{"compound": "Ti6N5(110) surface", "space_group": "C2/m", "system": "12.8 Å thick", "method": "GGA-PBEsol", "calculated band gap [eV]": 0.0}
{"compound": "La5Cu4Zn", "space_group": "P4/mmm", "system": "(110) surface, 7.6 Å film", "method": "r²SCAN+D4", "work function [eV]": 2.9}
{"compound": "Y9In3O2", "space_group": "P-3m1", "system": "Pb_In (site 1 of 2), 1 out of 6", "method": "DFT-LDA", "remark": "doubtful: it includes the strain energy of another functional's geometry", "substitution energy [eV]": 0.1}
{"compound": "ordered Ge1.5Si3.5C", "space_group": "Cm", "system": "N_C (next to 2 Ge and 2 Si), 1 out of 6", "method": "GGA-PBEsol", "substitution energy [eV]": -0.7}
{"compound": "ordered Cd0.5Zn0.5O", "space_group": "Pna2_1", "method": "HSEsol", "calculated smallest direct gap [eV]": 1.507}
{"compound": "ZrSn3S5Te3", "space_group": "P3m1", "system": "As_S (site 1 of 5), 1 out of 15", "method": "rVV10", "density of states within about 0.4 eV of the Fermi level [states/eV per atom]": 0.355}
{"compound": "Y3RhSi3", "space_group": "P-1", "system": "Vac_Si[0] (next to 3 Rh, 1 Si and 5 Y), relative to the pure elements, supercell of 28 atoms", "method": "r²SCAN+SOC", "remark": "doubtful: it includes the strain energy of another functional's geometry", "formation energy [eV]": 2.6}
{"compound": "Pt7In", "space_group": "Fm-3m", "system": "Cd_In, 1 out of 8", "method": "r²SCAN+SOC", "density of states within about 0.4 eV of the Fermi level [states/eV per atom]": 0.983}
{"compound": "NbIr(001) surface", "space_group": "P2_1/m", "system": "19.5 Å thick", "method": "GGA-PBEsol", "mean distance to the nearest neighbour [Å]": 2.662, "distance between the film's outermost nuclei [Å]": 17.40, "shortest distance between two atoms [Å]": 2.642}
{"compound": "Na3LiB4C4", "space_group": "P-6m2", "method": "RPA@r²SCAN", "remark": "doubtful: the cell and its end members may not have kept one structure", "energy of mixing from NaBC and LiBC in the P-6m2 structure [meV/atom]": 20.32}
{"compound": "In5AlNP5", "space_group": "Cm", "system": "Vac_P[0] (site 3 of 5), relative to the pure elements, supercell of 24 atoms", "method": "GGA-PBEsol", "remark": "doubtful: it relaxed to a cell whose proportions differ from the given one's by over 8%", "formation energy [eV]": 2.3}
{"compound": "Ge4Si7C", "space_group": "R3", "system": "Vac_Si[0] (site 5 of 5), relative to the pure elements, supercell of 24 atoms", "method": "GGA-PBEsol", "formation energy [eV]": 1.3}